Simulation summary

Task: estimate the DFT-PBEsol result for Zr3ScInGa (space group P3m1) (remark: doubtful: it includes the strain energy of another functional's geometry).
Answer: energy of mixing from Sc4InGa and Zr4InGa in the P-6m2 structure 35.19 meV/atom